r²SCAN with HSE06 band edges gives a N_O center in cubic dysprosia (Δμ_N = 0 eV, Δμ_O = 0 eV, relative to the elemental phases) (remark: the guest's 4f shell is frozen; not checked against measurements) a formation energy (charge +3, Fermi level at VBM) of 1.33 eV, a formation energy (charge +2, Fermi level at VBM) of 2.46 eV, a formation energy (charge +1, Fermi level at VBM) of 4.21 eV, a formation energy (charge 0, Fermi level at VBM) of 5.66 eV, a formation energy (charge -1, Fermi level at VBM) of 8.11 eV and a defect formation energy E^f for a mid-gap Fermi level of 5.38 eV. r²SCAN-D4/SMD//B3LYP-D4 predicts that the aqueous cleavage of the Si-H bond of Si(NH2)3-H (a cluster model of hydrogen-rich nitride or polysilazane) by water (microsolvated by 3 additional waters, in pure water, associative channel, not the lowest located) (remark: this method missed its lab check) has an activation free energy at 25 °C (largest rise from the reactants or any earlier minimum) of 89.5 kJ mol⁻¹. HSE06 predicts that a Mo_Al center in sapphire (aluminum oxide) has a r_min(Mo–O), charge state q = -3 of 2.17 Å and a Mo off-site displacement, q = -3 of 0.05 Å. r²SCAN+rVV10 predicts that wurtzite-type AlN ((0001) film with εxx = εyy = +1% in the film plane, all dipoles reversed together via the layered hexagonal structure) has a volume per cation at the transition state of 18.46 Å^3, a c/a ratio at the transition state of 1.384 and a computed band gap Eg (at the transition state) of 4.27 eV.